Calculated properties

CaPdCu in Pnma
functional: r2SCAN meta-GGA
shear modulus μ: 27 GPa
Young's modulus: 73 GPa

SrCa2CdO4 in R-3m, #166
functional: r2SCAN meta-GGA
shear modulus μ: 62 GPa
Young's modulus: 157 GPa

LaRuIn2 in Cmcm, #63
functional: r2SCAN meta-GGA
shear modulus μ: 24 GPa
Young's modulus: 66 GPa

fergusonite SmNbO4
functional: r²SCAN+rVV10
shear modulus μ: 62 GPa
Young's modulus: 164 GPa

Dy3OsSi3 in C2/m, #12
functional: r2SCAN meta-GGA
shear modulus μ: 73 GPa
Young's modulus: 179 GPa

Ba4CaCuSi8B4O28 in Fmm2, #42
functional: r2SCAN meta-GGA
shear modulus μ: 50 GPa
Young's modulus: 127 GPa

Si2BP in I-42d, #122
functional: r2SCAN meta-GGA
shear modulus μ: 106 GPa
Young's modulus: 247 GPa

In3BiSe in P21/m
functional: r²SCAN+rVV10
shear modulus μ: 16 GPa
Young's modulus: 39 GPa

NaCuTe2 in P2_1/c, #14
functional: r2SCAN meta-GGA
shear modulus μ: 9 GPa
Young's modulus: 24 GPa

MgB7 in Imma, #74
functional: r²SCAN+rVV10
shear modulus μ: 196 GPa
Young's modulus: 439 GPa

SrPb3S4 in R-3m, #166
functional: r²SCAN+rVV10
shear modulus μ: 33 GPa
Young's modulus: 83 GPa

Dy2PtSi3 in Fmmm
functional: r2SCAN meta-GGA
shear modulus μ: 75 GPa
Young's modulus: 187 GPa

CsRbS in P4/nmm, #129
functional: r²SCAN+rVV10
shear modulus μ: 7 GPa
Young's modulus: 19 GPa

Hf4Ru5In in R-3m, #166
functional: r2SCAN meta-GGA
shear modulus μ: 102 GPa
Young's modulus: 263 GPa

weberite-type Ag2NiCrF7 in Imma, #74
functional: r²SCAN+U
shear modulus μ: 26 GPa
Young's modulus: 70 GPa

Cd3TeS2 in Cc, #9
functional: r²SCAN+rVV10
shear modulus μ: 15 GPa
Young's modulus: 42 GPa